Simulation summary

Within r²SCAN, AgMgPS₄ (space group Pna2₁) is found to have an energy of formation of -0.66 eV/atom.
Within r2SCAN+rVV10, SiTeS (space group Cc) is found to have a density of 3.73 g/cm³, an energy above competing phases of 48 meV/atom and a cohesive energy of 3.84 eV/atom.
Within optB86b-vdW, Na₂Li₇Sb₃ (space group P3̄m1) is found to have a theoretical band gap of 0.78 eV.
NaNbTe₂ (space group P6₃/mmc) was studied in r2SCAN+rVV10, where its energy of formation equals -0.75 eV/atom.
Within r2SCAN with the RPA's correction, a neutral N monovacancy (V_{N}) in Li₂TiN₂ (space group Pmma) is found to have an energy of a vacancy of N with the RPA's correction of 3.97 eV.
Within r²SCAN, Mo₅Ga (space group P3̄m1) is found to have an energy of formation of 0.00 eV/atom.
Zr₃NiPt₂In₂Te (space group Imm2) was studied in PBEsol, where its bulk modulus equals 133 GPa.
Within r²SCAN, Bi₂Mg₃O₆ (space group C2/m) is found to have a density of 5.03 g/cm³, an energy above competing phases of 167 meV/atom and a cohesive energy of 4.47 eV/atom.
The (01-12) surface of Ti3W2C4N (space group R-3m) was studied in r²SCAN, where its adsorption energy of whole N2 in r2SCAN equals -1.21 eV.
Within r2SCAN+rVV10, RbAg2Te2 (space group P21/m) is found to have a net moment of 0.00 μB/atom.
Within r²SCAN, MgTiNb7Ge4C6 (space group Pm) is found to have a bulk modulus of 135 GPa.
Within r2SCAN+rVV10, Pb2WMoO8 (space group I-4) is found to have a shear modulus of 28 GPa and a Young's modulus of 75 GPa.
PbCo₇F₁₆ (space group I422) was studied in r2SCAN+U, where its volume equals 11.4 Å³/atom.
KSc₂PaS₄ (space group R3̄m) was studied in r²SCAN, where its energy of formation equals -1.97 eV/atom.
Within r²SCAN, the (011) surface plane of CaNbO₃ (space group P1̄) is found to have a surface energy of 0.82 J/m2.
The (100) surface plane of RbLiO (space group Cmce) was studied in G0W0@r2SCAN, with the vacuum from r2SCAN, where its ionisation energy by G0W0 equals 3.11 eV and its electron affinity by G0W0 equals -1.74 eV.